KH3PO3F (P21/c, monoclinic), electrons in the conduction band | r2SCAN + spin-orbit coupling | Seebeck coefficient S at T = 900 K and doping concentration 1e+18 cm⁻³: -754 μV/K | Seebeck coefficient S at T = 900 K and doping concentration 1e+19 cm⁻³: -556 μV/K | Seebeck coefficient S at T = 900 K and doping concentration 1e+20 cm⁻³: -357 μV/K | Seebeck coefficient S at T = 900 K and doping concentration 1e+21 cm⁻³: -156 μV/K
sodium copper zirconium sulfide NaCuZrS3 (Cmcm, orthorhombic) | r²SCAN | electronic contribution to the dielectric constant: 7.80 | phonon contribution to the static permittivity: 33.4 | real part of the refractive index: 2.79 | linear birefringence: 0.828 | R (below Eg): 0.223 | electronic polarizability: 19.5 Å³ per formula unit
yttrium silver selenide Y5AgSe8 (F-43m, cubic) | r2SCAN+rVV10 and r2SCAN | Fröhlich polaron constant α of conduction electrons: 1.38 | polaron binding energy for electrons: 39 meV | e⁻ polaron eff. mass: 0.71 m_0 | Fröhlich polaron coupling constant for holes: 2.35 | hole polaron binding energy: 67 meV | hole effective mass including the polaron correction: 3.1 m_0
CuSn2As3 (Cc) | r2SCAN + spin-orbit coupling (remark: The undoped crystal's own electrons and holes change the coefficient by 10 μV/K or more up to 10¹⁹ per cm³ at 300 K, up to 10²⁰ at 600 K and up to 10²⁰ at 900 K, and the second set's often at heavier doping and lower temperature too. Those values, of which some even have their sign reversed, hang on the overlap, and on giving electrons and holes the same relaxation time. r2SCAN can close a real gap) | S (undoped, highest-σ direction, 300 K): 5 μV/K | S (undoped, highest-σ direction, 600 K): -14 μV/K | S (undoped, highest-σ direction, 900 K): -22 μV/K | Seebeck coeff. (intrinsic, 2nd most conductive direction, 300 K): -157 μV/K | Seebeck coeff. (intrinsic, 2nd most conductive direction, 600 K): -142 μV/K | Seebeck coeff. (intrinsic, 2nd most conductive direction, 900 K): -116 μV/K